First-principles data

Task: estimate the DFT-PBEsol result for CuInAl3GaO8 [R3m, #160] (-1.5% equibiaxial strain in (0001), other strain components zero).
Answer: total energy per atom referenced to zero strain 6.016 meV per atom and avg. in-plane stress (+ = tension) -6.545 GPa